Computed values

RPBE on r2SCAN geometries run on metallic silver (Ag) in Fm-3m, Sb_{Ag} center (remark: not checked against measurements) finished: solution energy (against bulk Sb) = 0.27 eV
optB86b-vdW on r2SCAN geometries run on RhSi in Pnma, V on Si's site (remark: not checked against measurements) finished: solution energy (against bulk V and bulk Si) = 2.08 eV